Computed values

crystal & case & functional & Ti–NH3 Wiberg bond index & WBI_min(Ti–OH) & largest Ti–O(hydroxo) Wiberg bond index & WBI for the Ti–O_water bond \\
\hline
aqueous [Ti(NH3)(OH)4(H2O)] & distorted octahedral, singlet & ωB97M-V/SMD//B3LYP-D4 with no outer waters & 0.30 & 0.84 & 0.92 & 0.15 \\